a-SiO₂ (4.1 OH/nm²), tricarbonyl(2,3-dimethylbutadiene)ruthenium adsorbed on a full inhibitor layer of acetic acid (bound by AcOH + OH* → C2H3O2* + H2O; 3.4 per nm²), at a gas pressure of 10 Pa, in a 1.45 nm² simulation cell by transition-state theory on r2SCAN+rVV10 (remark: not checked against measurements; one patch of a glass that a learned potential made; the slab has a lower form; with estimated vibrations) -> log10 of the equilibrium site occupancy (fraction of sites) by the intact molecule at 250 °C, neglecting reactions -7.9